Computed values

r²SCAN predicts that InCu5Ni6 in P2/m, No. 10 has a resistivity times mean free path along worst axis of 13.0 ×10⁻¹⁶ Ω m². r²SCAN gives Pd4Zr3As4 in Pm, No. 6 a resistivity times mean free path along worst axis of 214 ×10⁻¹⁶ Ω m². r²SCAN gives Tb2Ni2Sn in Immm a resistivity times mean free path along worst axis of 22.1 ×10⁻¹⁶ Ω m². r2SCAN+rVV10 gives Ag8LaTe6 in R-3, No. 148 a resistivity times mean free path along worst axis of 63.8 ×10⁻¹⁶ Ω m².